r2SCAN run on tetragonal Pd2Sr3LiH9 (P4/mmm) finished: density = 4.86 g/cc, energy above the convex hull of competing phases = 9 meV atom⁻¹, cohesive energy per atom = 2.99 eV atom⁻¹, DOS at the Fermi level = 0.07 per eV per atom
r2SCAN run on orthorhombic CuPd3Tb2P4 (C222) finished: density = 8.48 g/cc, energy above the convex hull of competing phases = 46 meV atom⁻¹, DOS at the Fermi level = 0.21 per eV per atom
r2SCAN run on SrPd2H3 (Immm) finished: density = 7.10 g/cc, cohesive energy per atom = 3.29 eV atom⁻¹, DOS at the Fermi level = 0.138 per eV per atom
rev-vdW-DF2 run on cubic Cs2GeCl6 (Fm-3m) finished: density = 3.45 g/cc, energy above the convex hull of competing phases = -72 meV atom⁻¹; vs experiment: density = 3.45 g/cm³ ((NH4)2PtCl6 type, single crystal)
r2SCAN run on tetragonal Au2Ti (I4/mmm) finished: density = 14.50 g/cc, energy above the convex hull of competing phases = -61 meV atom⁻¹, cohesive energy per atom = 4.30 eV atom⁻¹, DOS at the Fermi level = 0.42 per eV per atom
r2SCAN run on Li3Sn (Fm-3m) finished: density = 3.27 g/cc, energy above the convex hull of competing phases = 16 meV atom⁻¹, cohesive energy per atom = 2.41 eV atom⁻¹, DOS at the Fermi level = 0.32 per eV per atom
r2SCAN run on hexagonal CuBaSb (P6_3/mmc) finished: density = 6.11 g/cc, energy above the convex hull of competing phases = -19 meV atom⁻¹, cohesive energy per atom = 3.67 eV atom⁻¹, DOS at the Fermi level = 0.05 per eV per atom
r²SCAN+rVV10 run on orthorhombic Ac2CaTe7 (Cmcm) finished: density = 6.87 g/cc, energy above the convex hull of competing phases = 54 meV atom⁻¹, cohesive energy per atom = 4.09 eV atom⁻¹, DOS at the Fermi level = 0.37 per eV per atom
r2SCAN run on trigonal Cr2NaK3O8 finished: density = 2.82 g/cc, energy above the convex hull of competing phases = -9 meV atom⁻¹, cohesive energy per atom = 4.52 eV atom⁻¹; vs experiment: density = 2.767 g/cm³ (hexagonal)
rev-vdW-DF2 run on hexagonal SnNaN (P6_3mc) finished: density = 4.84 g/cc, energy above the convex hull of competing phases = 19 meV atom⁻¹
r²SCAN+rVV10 run on tetragonal PdSrN (P4_2/mmc) finished: density = 6.23 g/cc, energy above the convex hull of competing phases = 51 meV atom⁻¹, cohesive energy per atom = 4.35 eV atom⁻¹, DOS at the Fermi level = 0.39 per eV per atom
r²SCAN+rVV10 run on rhombohedral ZnCuCl3 (R-3c) finished: density = 4.09 g/cc, energy above the convex hull of competing phases = 69 meV atom⁻¹, cohesive energy per atom = 2.99 eV atom⁻¹
r2SCAN run on Pd2Ga3 (P-3m1) finished: density = 8.64 g/cc, energy above the convex hull of competing phases = -1 meV atom⁻¹, cohesive energy per atom = 3.88 eV atom⁻¹, DOS at the Fermi level = 0.28 per eV per atom
PBEsol run on hexagonal AuSrSb (P-6m2) finished: density = 8.09 g/cc, DOS at the Fermi level = 0.30 per eV per atom
r²SCAN+rVV10 run on monoclinic CdCs2Br4 (P2_1/m) finished: density = 4.25 g/cc, energy above the convex hull of competing phases = 22 meV atom⁻¹, cohesive energy per atom = 2.90 eV atom⁻¹
r2SCAN run on orthorhombic IrScGe (Ima2) finished: density = 10.49 g/cc, energy above the convex hull of competing phases = 6 meV atom⁻¹, cohesive energy per atom = 6.04 eV atom⁻¹, DOS at the Fermi level = 0.34 per eV per atom
r2SCAN run on trigonal WSc2O6 (P-31m) finished: density = 6.05 g/cc, energy above the convex hull of competing phases = 112 meV atom⁻¹, cohesive energy per atom = 6.77 eV atom⁻¹
PBE run on tetragonal RhBiO (P4/nmm) finished: density = 10.46 g/cc, energy above the convex hull of competing phases = 471 meV atom⁻¹, cohesive energy per atom = 4.02 eV atom⁻¹, DOS at the Fermi level = 0.75 per eV per atom
r2SCAN run on KAg2PS4 (I-42m) finished: density = 3.79 g/cc, energy above the convex hull of competing phases = -19 meV atom⁻¹, cohesive energy per atom = 3.32 eV atom⁻¹
r2SCAN run on β-TaON finished: density = 10.95 g/cc, energy above the convex hull of competing phases = -53 meV atom⁻¹, cohesive energy per atom = 7.37 eV atom⁻¹
r2SCAN run on protoenstatite (MgSiO3) finished: density = 3.10 g/cc, energy above the convex hull of competing phases = 6 meV atom⁻¹, cohesive energy per atom = 6.04 eV atom⁻¹; vs experiment: density = 3.1 g/cm³ (protoenstatite, theoretical (X-ray) density)
r²SCAN+D4 run on YTeCl (Pmmn) finished: density = 4.18 g/cc
r2SCAN run on cubic VCsN2 (Fd-3m) finished: density = 4.89 g/cc, cohesive energy per atom = 4.70 eV atom⁻¹
r2SCAN run on orthorhombic PbTh2 (Pnma) finished: density = 11.91 g/cc, energy above the convex hull of competing phases = 67 meV atom⁻¹, cohesive energy per atom = 5.21 eV atom⁻¹, DOS at the Fermi level = 0.94 per eV per atom